First-principles data

At the r2SCAN level, the boron–oxygen complex (B$_{C}$–O$_{i}$) in 4H-SiC (space group P6$_3$mc, hexagonal) (4H polytype, charge +1, Cs symmetry, local vibrational mode: the 2nd highest of 4, an asymmetric Si-B-Si stretch) shows an isotope shift of the harmonic wavenumber (¹⁰B in place of ¹¹B at the defect's B) of 37.6 cm-1.